DFT results

According to DFT (r2SCAN), ZnTe (F-43m) with I on 1.56% of the Te sites (2.8×10²⁰ cm⁻³) (periodic array of neutral dopants, at the undoped r2SCAN+rVV10 lattice, site symmetry -43m) (remark: not checked against measurements) has an average bond length around I of 2.849 Å, a distance of I from the ideal lattice position of 0.00 Å and a mean NN distance dNN of the replaced atom (undoped host) of 2.633 Å.